Simulation summary

r2SCAN+rVV10 gives O6 Pb2 Sb1 Y1 in C2/c, monoclinic a net moment of 0.0 μB per atom. r2SCAN+rVV10 predicts that Be2Sn2As3P in C2 has a lattice thermal conductivity along a at 300 K by the Boltzmann equation in r2SCAN of 24.06 W/(m K), a lattice thermal conductivity along b at 300 K by the Boltzmann equation in r2SCAN of 25.45 W/(m K), a lattice thermal conductivity along c at 300 K by the Boltzmann equation in r2SCAN of 25.26 W/(m K), a free path beyond which half of the heat is carried at 300 K by the Boltzmann equation in r2SCAN of 376.7 nm, a mean lattice thermal conductivity with one isotope of each element at 300 K by the Boltzmann equation in r2SCAN of 26.49 W/(m K) and a share of the heat-carrying phonons' scattering that is by four-phonon collisions at 300 K by the Boltzmann equation in r2SCAN of 6.0 %. HSE06 gives Ca2 O6 Ru1 Y1 in Pc, monoclinic a calculated band gap of 2.9 eV. r²SCAN gives Ag1 O8 Tm1 W2 in I4̄, tetragonal a density of 8.48 g/cm³ and an energy above competing phases of 30 meV/atom. r2SCAN+U predicts that Mg30FeNbO32 in P4/mmm has a bulk modulus of 167 GPa. r2SCAN+U predicts that Mg11 Mn2 O13 in Immm, orthorhombic (remark: without scattering by spins) has a mean lattice thermal conductivity with one isotope of each element at 300 K by the Boltzmann equation in r2SCAN+U of 19.57 W/(m K). r²SCAN gives the (100) surface of Li2EuSiS4 in I-42m an ionization potential of 4.4 eV. r2SCAN, for the best-conducting or the mean polarisation gives Ti1 W8 in I4/mmm, tetragonal (remark: above a zero of ε1 at 2.09 eV that is too damped to count) an energy of the lowest plasmon for the best-conducting or the mean polarisation of 10.41 eV. r²SCAN predicts that the (101̄1) facet of Ca1 O6 Ru2 in P3̄1m, trigonal has a surface energy of 0.9 J/m². r²SCAN gives S2 Sc4 Sn1 in Pnma, orthorhombic (nonmagnetic calculation) a density of 4.25 g/cm³, a cohesive energy of 5.06 eV/atom and a states at Fermi level of 0.58 per eV per atom. Measurements on Co (P63/mmc) find a Young's modulus of 207 GPa (298 K). Measurements on Co (ε, hcp, P63/mmc) find a shear modulus of 77.3 GPa. r²SCAN gives bcc cobalt metal a shear modulus of 104 GPa and a Young's modulus of 269 GPa. r²SCAN predicts that CaV₂O₆ (calcium metavanadate) in C2/m, monoclinic has a volume of 14 Å³ per atom.